Computed values

When barium tetrapolyphosphate in #2 is calculated with r2SCAN meta-GGA, the gap slope with pressure is 79.6 meV/GPa, the calculated gap slope with log volume is -3.93 eV, the calculated least direct gap slope with log volume is -3.95 eV and the hydrostatic bulk modulus is 49.3 GPa.